At the DFT-HSE06 level, a near-interface As dangling bond backed by Al, Ga and In (one each) in an Al2O3 on As-terminated In0.5Ga0.5As(001) stack (in In0.5Ga0.5As, 0.8 Å from the lower As-terminated In0.5Ga0.5As(001)/Al2O3 interface (no. 2)) (remark: one site in one model; one charge is only metastable; the defect moves or rebonds away from this site; the carrier is trapped on other atoms nearby; this method failed its lab check on Si and SiC) shows a +1/0 CTL relative to the In0.5Ga0.5As VBM of 0.60 eV, an Ec − E(+1/0), In0.5Ga0.5As of -0.08 eV, a defect level (+1/0) above EV of a-Al2O3 of 4.18 eV and a trap depth below the conduction band of amorphous Al2O3, +1/0 transition of 1.26 eV.